Relaxed structures from a DFT study of the aqueous cleavage of the Si-N bond of Si(CH3)(OH)2-NHSiH3 (a cluster model of SiCN) by H2F3⁻; 3 further explicit waters

They can include metastable forms and fragments. Learned potentials proposed many of the starting structures.

The reactants' complex (1 C, 3 F, 17 H, 1 N, 5 O and 2 Si atoms, charge -1, singlet), relaxed in B3LYP-D4 in a continuum of water:
29
pbc="F F F"
C 1.089 -2.217 2.093
Si 0.543 -1.162 0.677
O 0.847 -1.976 -0.722
O 1.436 0.242 0.588
N -1.12 -0.747 0.849
Si -2.277 -1.203 2.044
F -1.903 0.998 -1.512
F 1.691 0.56 -3.749
F -0.563 2.82 -1.105
O -0.46 -0.931 -2.866
O 0.208 2.491 1.457
O 1.779 1.714 -1.664
H 2.149 -2.493 1.978
H 0.979 -1.681 3.049
H 0.501 -3.148 2.151
H 0.388 -1.639 -1.535
H 1.042 1.04 1.029
H -1.492 -0.138 0.111
H -2.518 -2.672 2.078
H -3.557 -0.521 1.73
H -1.85 -0.816 3.415
H 1.739 1.068 -2.831
H -1.287 1.862 -1.326
H 0.258 -0.433 -3.308
H -1.015 -0.24 -2.446
H 0.802 3.215 1.708
H -0.109 2.72 0.552
H 0.931 2.214 -1.541
H 1.77 1.072 -0.907

The products' complex (1 C, 3 F, 17 H, 1 N, 5 O and 2 Si atoms, charge -1, singlet), relaxed in B3LYP-D4 in a continuum of water:
29
pbc="F F F"
C 0.073 -3.349 1.937
Si -0.179 -2.659 0.256
O 1.233 -2.13 -0.375
O -1.327 -1.501 0.26
N -0.602 2.12 -0.455
Si -1.323 3.748 -0.726
F -1.535 -0.02 -1.755
F 1.938 1.733 -1.024
F -0.71 -3.858 -0.717
O -0.44 0.609 2.02
O 2.17 0.218 1.106
O 1.038 -0.369 -2.333
H 0.825 -4.154 1.92
H 0.423 -2.562 2.624
H -0.869 -3.761 2.334
H 1.203 -1.502 -1.164
H -1.058 1.348 -1.02
H 0.436 2.064 -0.704
H -1.158 4.049 -2.162
H -0.579 4.699 0.124
H -2.746 3.668 -0.341
H -1.451 -0.913 -0.565
H 2.006 -0.665 0.724
H 0.517 0.496 1.808
H -0.866 -0.128 1.536
H -0.656 1.789 0.532
H 2.139 0.821 0.315
H 0.062 -0.222 -2.251
H 1.438 0.434 -1.903

An intermediate (1 C, 3 F, 17 H, 1 N, 5 O and 2 Si atoms, charge -1, singlet), relaxed in B3LYP-D4 in a continuum of water:
29
pbc="F F F"
C -0.899 2.925 0.437
Si -0.86 1.253 -0.396
O 0.391 0.893 -1.433
O -1.947 0.033 0.042
N 0.246 0.44 1.181
Si -0.65 0.171 2.707
F -1.864 1.731 -1.699
F 2.865 0.51 -0.699
F 3.274 -1.736 -0.807
O -1.092 -2.517 -0.796
O 0.084 -1.326 -3.038
O 1.179 -2.419 0.799
H -0.147 3.063 1.227
H -0.749 3.708 -0.323
H -1.893 3.094 0.883
H 1.309 0.746 -1.087
H -2.788 0.09 -0.434
H 1.061 1.043 1.334
H -1.257 -1.172 2.658
H 0.31 0.247 3.835
H -1.674 1.221 2.868
H 3.091 -0.641 -0.76
H 0.636 -0.477 0.898
H -0.696 -2.223 -1.649
H -1.457 -1.684 -0.425
H 0.977 -1.664 -3.205
H 0.222 -0.493 -2.524
H 1.933 -2.264 0.191
H 0.396 -2.55 0.215

An intermediate (1 C, 3 F, 17 H, 1 N, 5 O and 2 Si atoms, charge -1, singlet), relaxed in B3LYP-D4 in a continuum of water:
29
pbc="F F F"
C 2.018 1.47 1.798
Si 1.003 0.266 0.804
O -0.547 0.626 2.004
O 0.776 -1.294 1.365
N 0.057 0.847 -0.551
Si 0.718 1.271 -2.105
F -2.591 -0.671 1.471
F -0.568 -3.397 -1.101
F 2.281 -0.224 -0.269
O 2.088 -2.702 -1.608
O -3.698 1.481 0.359
O -1.77 -1.351 -0.868
H 1.434 2.362 2.076
H 2.36 0.996 2.733
H 2.906 1.798 1.238
H -0.815 1.555 2.081
H 1.336 -1.957 0.938
H -0.763 1.401 -0.302
H -0.337 2.032 -2.822
H 1.93 2.127 -2.024
H 1.053 0.07 -2.905
H -1.107 -2.505 -0.975
H -1.403 0.079 1.816
H 1.157 -2.943 -1.43
H 2.19 -1.815 -1.217
H -3.132 1.646 -0.409
H -3.314 0.67 0.776
H -1.1 -0.625 -0.918
H -2.163 -1.212 0.046
